Relaxed structures from a DFT study of interstitial C at the C core of the Lomer edge dislocation in SiC (F-43m)

They can include metastable forms and reference structures, such as a clean host or a free molecule. Learned potentials proposed many of the starting structures, and made any amorphous part.

The defect in the dipole's cell (C281Si280, charge -1, net moment 1 μB), relaxed in r2SCAN:
561
Lattice="15.3561 -15.482 -1.5404 15.3562 15.482 1.5401 0 0 12.3218" pbc="T T T"
Si 15.352 -13.812 0.001
C 16.998 -12.716 0.001
C 13.956 -12.641 0.003
Si 15.757 -9.394 0.001
Si 18.837 -9.431 0.001
Si 12.744 -9.326 0.001
Si 9.728 -9.228 -0.003
C 14.28 -8.267 0.001
C 17.318 -8.299 0.001
C 20.436 -8.338 0
C 8.187 -8.211 -0.001
C 11.269 -8.222 0
Si 6.652 -5.173 0
Si 9.723 -5.173 0
Si 12.727 -5.082 0
Si 15.721 -4.993 0
Si 18.809 -4.943 0
Si 21.966 -4.843 0
Si 25.121 -4.843 0
C 8.187 -4.185 0
C 5.184 -4.067 0
C 11.19 -4.067 0
C 14.15 -3.912 0
C 17.195 -3.862 0
C 20.315 -3.783 0
C 26.773 -3.783 0
C 23.544 -3.649 0
Si 7.042 -1.046 0.001
Si 9.333 -1.046 0
Si 4.203 -0.678 0
Si 12.172 -0.678 0
Si 1.181 -0.582 0
Si 15.194 -0.582 0
Si 18.232 -0.516 0
Si 28.855 -0.517 0
Si 21.272 -0.396 0
Si 25.811 -0.397 0
C 15.091 -14.9 1.539
Si 14.093 -11.56 1.542
Si 17.14 -11.624 1.542
C 18.772 -10.551 1.541
C 15.679 -10.484 1.543
C 12.691 -10.374 1.545
Si 8.187 -7.199 1.539
Si 11.269 -7.201 1.54
Si 14.286 -7.201 1.541
Si 17.325 -7.189 1.541
Si 20.438 -7.185 1.54
Si 23.543 -7.182 1.539
C 6.643 -6.188 1.54
C 9.732 -6.188 1.54
C 12.772 -6.128 1.541
C 15.781 -6.085 1.541
C 18.861 -6.069 1.541
C 21.988 -6.012 1.538
Si 8.188 -3.182 1.541
Si 5.258 -3.025 1.541
Si 11.118 -3.025 1.541
Si 14.022 -2.827 1.542
Si 17.065 -2.763 1.543
Si 23.543 -2.431 1.489
C 6.775 -2.054 1.542
C 9.6 -2.054 1.541
C 3.945 -1.761 1.541
C 12.43 -1.761 1.54
C 15.434 -1.671 1.541
C 18.507 -1.611 1.54
C 28.58 -1.61 1.54
C 21.676 -1.473 1.547
C 25.41 -1.473 1.547
Si 6.25 1.441 1.541
Si 10.126 1.44 1.541
Si 3.073 1.604 1.541
Si 13.302 1.604 1.541
Si 16.38 1.67 1.541
Si 19.383 1.762 1.539
Si 27.704 1.764 1.539
C 8.187 2.417 1.541
C 4.798 2.663 1.541
C 11.577 2.663 1.541
C 14.733 2.766 1.542
C 17.775 2.841 1.543
C 23.543 3.26 1.516
Si 6.626 5.963 1.541
Si 9.749 5.963 1.541
Si 12.894 6.05 1.541
Si 15.974 6.088 1.541
Si 18.987 6.155 1.541
Si 22.002 6.254 1.538
C 8.187 7.13 1.541
C 11.294 7.144 1.541
C 14.413 7.183 1.541
C 17.451 7.215 1.541
C 20.462 7.26 1.54
Si 19.004 10.4 1.541
Si 12.922 10.539 1.541
Si 16.01 10.489 1.541
C 14.536 11.62 1.541
C 17.58 11.57 1.541
Si 20.213 -2.668 1.552
Si 26.874 -2.668 1.552
Si 22.197 2.071 1.551
Si 24.89 2.073 1.551
C 20.658 3.052 1.55
C 26.429 3.053 1.55
Si 15.328 -13.817 3.081
C 16.983 -12.719 3.081
C 13.93 -12.65 3.081
Si 15.755 -9.394 3.082
Si 18.836 -9.431 3.081
Si 12.743 -9.325 3.083
Si 9.726 -9.23 3.077
C 14.279 -8.267 3.083
C 17.317 -8.3 3.082
C 20.436 -8.338 3.08
C 8.187 -8.212 3.079
C 11.266 -8.223 3.079
Si 6.652 -5.174 3.081
Si 9.723 -5.174 3.081
Si 12.728 -5.082 3.082
Si 15.723 -4.992 3.082
Si 18.811 -4.946 3.084
Si 21.969 -4.848 3.073
Si 25.117 -4.848 3.074
C 8.187 -4.185 3.081
C 5.184 -4.067 3.082
C 11.191 -4.067 3.081
C 14.152 -3.912 3.082
C 17.199 -3.863 3.083
C 20.319 -3.791 3.085
C 26.768 -3.791 3.086
C 23.544 -3.649 3.059
Si 7.04 -1.043 3.081
Si 9.335 -1.044 3.081
Si 4.189 -0.678 3.081
Si 12.186 -0.678 3.081
Si 1.144 -0.581 3.08
Si 15.231 -0.581 3.08
Si 18.33 -0.512 3.078
Si 28.757 -0.512 3.078
Si 21.515 -0.363 3.072
Si 25.571 -0.364 3.072
C 5.908 0.379 3.081
C 10.467 0.379 3.08
C 2.817 0.519 3.08
C 13.559 0.519 3.08
C 16.64 0.581 3.079
C 19.733 0.679 3.079
C 27.355 0.68 3.079
C 22.723 1.051 3.073
C 24.365 1.052 3.073
Si 8.187 3.59 3.081
Si 4.919 3.771 3.081
Si 11.456 3.771 3.081
Si 14.591 3.858 3.082
Si 17.638 3.922 3.083
Si 20.589 4.093 3.084
Si 26.497 4.094 3.083
Si 23.543 4.249 3.065
C 6.601 4.797 3.081
C 9.773 4.797 3.081
C 12.958 4.931 3.082
C 16.051 4.998 3.083
C 19.04 5.107 3.086
C 22.015 5.244 3.073
C 25.072 5.244 3.073
Si 11.293 8.297 3.08
Si 14.406 8.293 3.082
Si 17.445 8.281 3.082
Si 20.462 8.281 3.08
C 12.87 9.413 3.082
C 15.949 9.397 3.082
C 18.959 9.354 3.081
C 9.743 9.47 3.078
Si 14.666 12.719 3.083
Si 17.709 12.655 3.082
C 16.297 13.812 3.081
C 15.081 -14.903 4.621
Si 14.083 -11.565 4.621
Si 17.134 -11.626 4.621
C 18.769 -10.552 4.621
C 15.673 -10.487 4.621
C 12.681 -10.381 4.621
Si 8.187 -7.202 4.621
Si 11.268 -7.203 4.621
Si 14.287 -7.2 4.622
Si 17.325 -7.189 4.622
Si 20.439 -7.186 4.62
Si 23.544 -7.185 4.619
C 6.643 -6.189 4.622
C 9.731 -6.189 4.621
C 12.771 -6.129 4.622
C 15.783 -6.084 4.622
C 18.862 -6.071 4.623
C 21.989 -6.015 4.618
Si 8.188 -3.181 4.621
Si 5.254 -3.023 4.621
Si 11.121 -3.023 4.621
Si 14.032 -2.825 4.621
Si 17.086 -2.758 4.621
Si 20.247 -2.661 4.62
Si 26.84 -2.66 4.62
Si 23.543 -2.523 4.611
C 6.773 -2.053 4.622
C 9.602 -2.053 4.621
C 3.938 -1.761 4.621
C 12.437 -1.761 4.621
C 15.451 -1.67 4.621
C 18.544 -1.609 4.62
C 28.543 -1.608 4.62
C 21.758 -1.475 4.618
C 25.329 -1.475 4.618
Si 6.243 1.44 4.621
Si 10.132 1.439 4.621
Si 3.06 1.602 4.621
Si 13.315 1.602 4.621
Si 16.403 1.664 4.621
Si 19.424 1.756 4.62
Si 27.662 1.757 4.62
Si 22.251 2.068 4.616
Si 24.835 2.069 4.616
C 8.187 2.417 4.621
C 4.791 2.662 4.621
C 11.584 2.662 4.621
C 14.748 2.763 4.621
C 17.801 2.832 4.621
C 20.696 3.038 4.621
C 26.391 3.039 4.621
C 23.543 3.304 4.617
Si 6.626 5.963 4.621
Si 9.749 5.963 4.621
Si 12.895 6.05 4.621
Si 15.976 6.087 4.622
Si 18.988 6.156 4.623
Si 22.005 6.252 4.617
C 8.187 7.13 4.62
C 11.295 7.144 4.621
C 14.414 7.182 4.622
C 17.452 7.215 4.623
C 20.464 7.259 4.62
Si 19.003 10.4 4.622
Si 12.919 10.535 4.624
Si 16.008 10.49 4.623
C 14.532 11.62 4.623
C 17.579 11.57 4.622
Si 15.328 -13.817 6.161
C 16.984 -12.719 6.161
C 13.93 -12.65 6.161
Si 15.754 -9.395 6.16
Si 18.836 -9.432 6.16
Si 12.742 -9.326 6.159
Si 9.726 -9.231 6.166
C 14.279 -8.267 6.159
C 17.317 -8.301 6.16
C 20.437 -8.338 6.161
C 8.187 -8.213 6.163
C 11.266 -8.223 6.163
Si 6.651 -5.173 6.161
Si 9.724 -5.173 6.161
Si 12.73 -5.08 6.161
Si 15.727 -4.99 6.161
Si 18.817 -4.942 6.161
Si 21.967 -4.861 6.161
Si 25.12 -4.862 6.161
C 8.187 -4.184 6.161
C 5.182 -4.066 6.161
C 11.192 -4.066 6.161
C 14.156 -3.911 6.161
C 17.206 -3.859 6.161
C 20.331 -3.784 6.161
C 26.756 -3.783 6.161
C 23.544 -3.676 6.161
Si 7.039 -1.043 6.161
Si 9.336 -1.043 6.161
Si 4.185 -0.678 6.161
Si 12.19 -0.678 6.161
Si 1.136 -0.582 6.161
Si 15.239 -0.582 6.161
Si 18.344 -0.514 6.161
Si 28.743 -0.514 6.161
Si 21.542 -0.368 6.161
Si 25.544 -0.368 6.161
C 5.905 0.379 6.161
C 10.47 0.378 6.161
C 2.811 0.517 6.161
C 13.564 0.517 6.161
C 16.65 0.578 6.161
C 19.748 0.673 6.161
C 27.34 0.674 6.161
C 22.724 1.059 6.161
C 24.363 1.06 6.161
Si 8.187 3.59 6.161
Si 4.916 3.77 6.161
Si 11.459 3.77 6.161
Si 14.597 3.856 6.161
Si 17.647 3.917 6.161
Si 20.605 4.087 6.161
Si 26.482 4.087 6.161
Si 23.543 4.266 6.161
C 6.6 4.797 6.161
C 9.774 4.796 6.161
C 12.962 4.93 6.161
C 16.058 4.995 6.161
C 19.05 5.101 6.161
C 22.014 5.252 6.161
C 25.073 5.253 6.161
Si 11.292 8.295 6.16
Si 14.405 8.293 6.163
Si 17.444 8.282 6.162
Si 20.463 8.279 6.162
C 12.869 9.411 6.163
C 15.948 9.398 6.162
C 18.96 9.353 6.162
C 9.742 9.467 6.158
Si 14.645 12.725 6.161
Si 17.699 12.657 6.161
C 16.28 13.812 6.161
C 15.092 -14.9 7.703
Si 14.093 -11.56 7.699
Si 17.14 -11.624 7.7
C 18.773 -10.551 7.7
C 15.679 -10.484 7.699
C 12.691 -10.375 7.696
Si 8.187 -7.199 7.702
Si 11.27 -7.201 7.702
Si 14.286 -7.201 7.7
Si 17.326 -7.19 7.699
Si 20.439 -7.187 7.702
Si 23.544 -7.185 7.702
C 6.643 -6.188 7.701
C 9.732 -6.188 7.701
C 12.773 -6.128 7.701
C 15.783 -6.085 7.7
C 18.862 -6.071 7.699
C 21.989 -6.015 7.704
Si 8.188 -3.181 7.701
Si 5.254 -3.023 7.701
Si 11.121 -3.023 7.701
Si 14.032 -2.825 7.701
Si 17.086 -2.758 7.702
Si 20.247 -2.661 7.702
Si 26.84 -2.661 7.703
Si 23.543 -2.523 7.711
C 6.773 -2.053 7.701
C 9.602 -2.053 7.701
C 3.938 -1.761 7.701
C 12.437 -1.761 7.701
C 15.451 -1.67 7.702
C 18.544 -1.609 7.702
C 28.543 -1.608 7.702
C 21.758 -1.475 7.704
C 25.329 -1.475 7.704
Si 6.243 1.44 7.701
Si 10.132 1.439 7.701
Si 3.061 1.602 7.701
Si 13.315 1.602 7.701
Si 16.403 1.664 7.701
Si 19.424 1.756 7.703
Si 27.662 1.757 7.702
Si 22.251 2.068 7.706
Si 24.835 2.069 7.706
C 8.187 2.417 7.701
C 4.791 2.662 7.701
C 11.584 2.662 7.701
C 14.747 2.763 7.701
C 17.801 2.832 7.701
C 20.696 3.038 7.701
C 26.391 3.039 7.701
C 23.543 3.304 7.705
Si 6.626 5.962 7.701
Si 9.749 5.962 7.701
Si 12.895 6.05 7.701
Si 15.976 6.087 7.7
Si 18.988 6.156 7.699
Si 22.005 6.251 7.706
C 8.188 7.129 7.701
C 11.294 7.144 7.701
C 14.414 7.181 7.701
C 17.452 7.214 7.7
C 20.464 7.259 7.703
Si 19.001 10.401 7.701
Si 12.914 10.54 7.701
Si 16.004 10.492 7.701
C 14.525 11.624 7.701
C 17.575 11.571 7.701
Si 15.352 -13.812 9.241
C 16.998 -12.716 9.241
C 13.956 -12.641 9.239
Si 15.757 -9.394 9.24
Si 18.837 -9.431 9.241
Si 12.744 -9.326 9.24
Si 9.728 -9.228 9.244
C 14.28 -8.267 9.24
C 17.318 -8.299 9.24
C 20.437 -8.338 9.242
C 8.187 -8.212 9.243
C 11.269 -8.222 9.242
Si 6.651 -5.173 9.241
Si 9.723 -5.173 9.241
Si 12.728 -5.081 9.241
Si 15.723 -4.993 9.24
Si 18.811 -4.947 9.238
Si 21.969 -4.848 9.249
Si 25.117 -4.848 9.249
C 8.187 -4.184 9.241
C 5.183 -4.067 9.241
C 11.191 -4.067 9.241
C 14.153 -3.912 9.24
C 17.199 -3.863 9.239
C 20.319 -3.792 9.236
C 26.768 -3.791 9.237
Si 7.04 -1.043 9.242
Si 9.335 -1.044 9.241
Si 4.189 -0.678 9.242
Si 12.186 -0.678 9.241
Si 1.144 -0.581 9.242
Si 15.231 -0.581 9.242
Si 18.33 -0.512 9.244
Si 28.757 -0.512 9.244
Si 25.571 -0.364 9.25
C 5.908 0.379 9.242
C 10.467 0.379 9.242
C 2.817 0.519 9.242
C 13.559 0.519 9.242
C 16.64 0.581 9.243
C 19.733 0.679 9.243
C 27.355 0.68 9.243
C 22.723 1.051 9.249
C 24.365 1.051 9.249
Si 8.187 3.59 9.241
Si 4.919 3.771 9.241
Si 11.456 3.771 9.241
Si 14.591 3.858 9.241
Si 17.638 3.922 9.24
Si 20.589 4.093 9.239
Si 26.497 4.093 9.239
C 6.601 4.797 9.241
C 9.773 4.797 9.241
C 12.958 4.931 9.241
C 16.051 4.998 9.239
C 19.04 5.107 9.237
C 22.015 5.243 9.249
C 25.072 5.243 9.249
Si 11.292 8.295 9.242
Si 14.405 8.292 9.24
Si 17.444 8.281 9.24
Si 20.461 8.281 9.242
C 12.869 9.411 9.239
C 15.948 9.397 9.24
C 18.958 9.354 9.241
C 9.742 9.467 9.245
Si 14.645 12.725 9.242
Si 17.699 12.657 9.242
C 16.28 13.812 9.242
C 23.544 -3.649 9.264
Si 21.515 -0.364 9.25
Si 23.543 4.248 9.258
C 15.148 -14.897 10.782
Si 14.097 -11.558 10.782
Si 17.143 -11.623 10.782
C 18.775 -10.55 10.782
C 15.682 -10.483 10.782
C 12.692 -10.376 10.782
Si 8.187 -7.199 10.782
Si 11.27 -7.2 10.781
Si 14.286 -7.201 10.781
Si 17.325 -7.189 10.781
Si 20.438 -7.185 10.783
Si 23.543 -7.182 10.784
C 6.642 -6.188 10.782
C 9.732 -6.188 10.781
C 12.773 -6.128 10.781
C 15.782 -6.085 10.781
C 18.861 -6.069 10.781
C 21.988 -6.012 10.785
Si 8.188 -3.182 10.781
Si 5.258 -3.024 10.781
Si 11.118 -3.025 10.781
Si 14.022 -2.827 10.781
Si 17.065 -2.763 10.779
Si 20.212 -2.668 10.77
Si 26.875 -2.668 10.77
Si 23.543 -2.429 10.834
C 6.775 -2.054 10.782
C 9.601 -2.054 10.781
C 3.945 -1.76 10.782
C 12.43 -1.761 10.782
C 15.434 -1.671 10.782
C 18.507 -1.611 10.782
C 28.581 -1.611 10.782
C 21.675 -1.473 10.775
C 25.411 -1.473 10.775
Si 6.25 1.441 10.782
Si 10.126 1.44 10.781
Si 3.073 1.604 10.781
Si 13.302 1.604 10.781
Si 16.38 1.669 10.782
Si 19.383 1.762 10.783
Si 27.704 1.764 10.783
Si 22.197 2.07 10.772
Si 24.89 2.072 10.772
C 8.187 2.417 10.781
C 4.798 2.663 10.782
C 11.577 2.663 10.782
C 14.733 2.766 10.781
C 17.775 2.841 10.779
C 20.659 3.052 10.772
C 26.429 3.053 10.772
C 23.543 3.259 10.806
Si 6.626 5.963 10.782
Si 9.749 5.963 10.782
Si 12.894 6.05 10.782
Si 15.974 6.087 10.781
Si 18.986 6.155 10.781
Si 22.002 6.254 10.784
C 8.187 7.13 10.783
C 11.294 7.144 10.783
C 14.412 7.182 10.781
C 17.451 7.214 10.781
C 20.462 7.26 10.782
Si 19.002 10.401 10.781
Si 12.919 10.535 10.779
Si 16.008 10.489 10.78
C 14.532 11.619 10.779
C 17.578 11.57 10.781
C 23.545 0.299 12.319
C 5.916 0.38 12.322
C 10.458 0.38 12.322
C 2.838 0.52 12.322
C 13.537 0.52 12.322
C 16.583 0.584 12.322
C 19.576 0.679 12.322
C 27.511 0.679 12.322
C 22.312 1.048 12.322
C 24.777 1.052 12.322
Si 8.187 3.59 12.322
Si 4.921 3.772 12.322
Si 11.454 3.771 12.322
Si 14.587 3.859 12.322
Si 17.633 3.923 12.322
Si 20.591 4.09 12.322
Si 26.496 4.091 12.322
Si 23.543 4.254 12.322
C 6.602 4.797 12.322
C 9.772 4.797 12.322
C 12.956 4.932 12.322
C 16.048 4.999 12.322
C 19.039 5.105 12.322
C 22.013 5.246 12.322
C 25.074 5.246 12.322
Si 11.293 8.297 12.323
Si 14.406 8.293 12.322
Si 17.445 8.28 12.322
Si 20.461 8.282 12.322
C 12.87 9.413 12.322
C 15.949 9.397 12.321
C 18.958 9.354 12.322
C 9.743 9.47 12.325
Si 14.666 12.719 12.32
Si 17.709 12.655 12.321
C 16.297 13.812 12.322
